interstitial Y in amorphous SiBCN containing 8% H, charge q = +1, E_F − E_VBM = E_g/2, mean of the per-cell minimum-energy sites
functional: r²SCAN+rVV10 on r²SCAN geometries
remark: not checked against measurements; the glass is a bond-switching model; the guest binds to a flaw of the glass in some cells; the glass settled further in some cells
solution energy (against bulk Y): -3.79 eV
solution energy (against a free Y atom): -8.12 eV

an O vacancy with 2 N in place of 2 O beside it near the interface of HfO2 on Si(001), 0.3 Å into the amorphous HfO2 from interface 1, the upper (001) face of Si against HfO2
functional: HISS
remark: one site in one model; the defect moves or rebonds away from this site; a nearby site is lower; includes a wider rearrangement of the stack; not checked against measurements
passivation reaction energy (negative if exothermic) exchanging atoms with N2 molecules and O2 molecules (Fermi level at mid-gap of Si): 4.75 eV